First-principles data

Crystal & Space group & Case & Functional & Remark & Result & measured \\
\hline
Sn$_{2}$Ni$_{3}$Cu & - & thin (001)-oriented layer, about 13 Å thick ({001} on the underlying tetragonal axes) & DFT (PBE) & - & electronic density of states near the Fermi level (within about 0.2 eV) 0.748 states/eV per atom & - \\
Pd4Ni2Ge3 & Amm2 & Li substituting for Pd (site 3 of 3), 25% Li & DFT (PBEsol) & - & electronic density of states near the Fermi level (within about 0.4 eV) 0.224 states/eV per atom & - \\
tetragonal CuZrSiAs & P4/nmm, tetragonal & neutral As vacancy defect, 32-atom cell, from the pure elements & optB86b-vdW & doubtful: it includes the strain energy of another functional's geometry & defect formation energy 2.40 eV & - \\
Ca3Ga8 & Immm & Zn substituting for Ga (site 2 of 4), 6.25% Zn & r2SCAN meta-GGA & - & unit-cell edge length a 4.282 Å; unit-cell edge length b 4.250 Å; c-axis lattice parameter 25.62 Å; average of the 3 shortest interatomic distances from the doping site 2.446 Å; relative variation of the volume per atom -0.198 % & - \\
hexagonal Tl$_{3}$Cl$_{2}$I & P$\bar{6}$m2, hexagonal & (11$\bar{2}$0) slab, 9.2 Å film & DFT (PBEsol) & doubtful: it includes the strain energy of another functional's geometry & surface energy 0.11 J/m^2 & - \\
trigonal TiZrHfN$_{3}$ & P3m1, trigonal & - & SCAN & - & electronic density of states near the Fermi level (within about 0.4 eV) 0.341 states/eV per atom & - \\
tetragonal Cd$_{2}$SSe & P$\bar{4}$m2, tetragonal & neutral S-on-Se antisite, 32-atom cell, from the pure elements & DFT-LDA & doubtful: it includes the strain energy of another functional's geometry & defect formation energy -0.39 eV & - \\
trigonal CuNiSb$_{2}$ & P$\bar{3}$m1, trigonal & (11$\bar{2}$0) slab, 8.1 Å film & PET-OMat-S (machine-learned potential) & - & surface energy 0.83 J/m^2 & - \\
tetragonal ZnSe & P4/nmm, tetragonal & freestanding sheet, 4 layers & HSE06@PBE & - & calculated smallest direct gap 2.652 eV & bulk ZnSe (cubic, F-43m): band gap = 2.6 eV \\
ζ-Nb$_{4}$C$_{3}$ & - & neutral Nb vacancy defect (3-fold site), 28-atom cell & DFT (PBEsol) & - & mean radial displacement of the defect's first coordination shell (positive outward) 0.006 Å; largest atomic shift in the host crystal 0.114 Å & - \\
In2Ga3As5 & I-4m2 & (100) surface, 4.1 Å film & DFT (PBEsol) & - & VBM depth below vacuum 5.07 eV & - \\
orthorhombic PtSi & Pnma, orthorhombic & - & DFT-LDA & - & electronic density of states near the Fermi level (within about 0.4 eV) 0.251 states/eV per atom & - \\
BaCaZr$_2$O$_6$ & Imm2 & (100) surface plane, thickness t = 5.8 Å & MACE-MPA-0 (machine-learned potential) & - & surface energy 0.83 J/m^2 & - \\
scheelite-type ReAgO$_{4}$ & - & - & HSEsol & - & calculated band gap 3.05 eV & - \\
hexagonal NbS$_{2}$ & P6$_{3}$/mmc, hexagonal & neutral S self-interstitial, 24-atom cell & r2SCAN meta-GGA & doubtful & electronic density of states near the Fermi level (within about 0.4 eV) 0.407 states/eV per atom & - \\
Ta3Si2Ge4 & C2 & - & MACE-MPA-0 (machine-learned potential) & - & B$_{0}$ 202 GPa & - \\
rhombohedral CoRuSi$_{2}$Sb$_{2}$ & R3m, rhombohedral & - & DFT (PBEsol) & - & unit-cell edge length a 4.160 Å; c-axis lattice parameter 20.57 Å & - \\
Hf2ZrS4Te2 & C2/m & - & r2SCAN meta-GGA & doubtful: it includes the strain energy of another functional's geometry & heat of formation -1.54 eV/atom & - \\
rhombohedral Co$_{8}$GeSi$_{7}$ & R3, rhombohedral & Fe-on-Co substitution (site 4 of 4), 1 in 16 & DFT (PBEsol) & - & unit-cell edge length a 6.234 Å; c-axis lattice parameter 15.31 Å; average of the 13 shortest interatomic distances from the doping site 2.525 Å; relative variation of the volume per atom 0.139 % & - \\
orthorhombic Co$_{2}$MoTa & Pmmm, orthorhombic & (110) slab, 6.5 Å film & DFT (PBE) & - & electronic density of states near the Fermi level (within about 0.2 eV) 1.276 states/eV per atom & - \\
tetragonal MoCrBiAgO$_{8}$ & I$\bar{4}$, tetragonal & - & MACE-MPA-0 (machine-learned potential) & - & Γ-point frequency of the computational cell's topmost phonon branch 834.1 cm-1; AgBiCr$_{2}$O$_{8}$–AgBiMo$_{2}$O$_{8}$ mixing energy (I$\bar{4}$ endmembers as reference) -5.731 meV/atom & - \\
trigonal GaIn$_{5}$P$_{6}$ & P31m, trigonal & (10$\bar{1}$0) slab, 12.5 Å film & PW91 & - & electron affinity χ 4.08 eV & - \\
NaLi3Nb4N8 & R-3m & - & MACE-MPA-0 (machine-learned potential) & - & elastic tensor component C$_{44}$ 48.52 GPa; Γ-point frequency of the computational cell's topmost phonon branch 645.3 cm-1; VRH Poisson's ratio 0.238; v$_{L}$ (polycrystal) 7.057 km/s; polycrystalline transverse sound velocity 4.136 km/s; θ$_{D}$^el 611.0 K & - \\
orthorhombic NbTaAl$_{2}$O$_{8}$ & Pnc2, orthorhombic & neutral Al-on-Nb antisite, 48-atom cell & r2SCAN meta-GGA & - & mean radial displacement of the defect's first coordination shell (positive outward) -0.041 Å; largest atomic shift in the host crystal 0.081 Å & - \\
B20 NiSi & P2$_{1}$3, cubic & - & DFT (PBEsol) & - & electronic density of states near the Fermi level (within about 0.2 eV) 0.329 states/eV per atom & - \\
rhombohedral Ge$_{3}$Si & R3m, rhombohedral & neutral Si vacancy defect, 28-atom cell & DFT (PBEsol) & - & mean radial displacement of the defect's first coordination shell (positive outward) -0.359 Å; largest atomic shift in the host crystal 0.568 Å & - \\
orthorhombic Zn$_{2}$NCl & Pna2$_{1}$, orthorhombic & (010) slab, 10.9 Å film & PBE+D3 & - & electron affinity χ 4.05 eV & - \\
orthorhombic Ga$_{2}$Al$_{2}$SbAs$_{3}$ & Cmm2, orthorhombic & - & r2SCAN meta-GGA & - & average volume per atom 24.4 A^3/atom & - \\
Li2O & Fm-3m & (111) surface, 21.4 Å film & DFT (PBEsol) & - & VBM depth below vacuum 3.99 eV & - \\
orthorhombic Ni$_{3}$Fe$_{2}$ & Immm, orthorhombic & (001) slab, 19.0 Å film & DFT-LDA & - & magnetic moment 1.45 μ_B/atom & - \\
orthorhombic WTi$_{3}$CN & Imm2, orthorhombic & neutral interstitial H, 30-atom cell, from the pure elements & BLYP & doubtful: it includes the strain energy of another functional's geometry & defect formation energy -0.30 eV & - \\
SiC & R3m & Al substituting for Si, under -1% of biaxial strain in the (111) plane, 1 in 16 & MACE-MPA-0+D3(BJ) (machine-learned potential) & - & substitution energy E$_{sub}$ 0.76 eV & - \\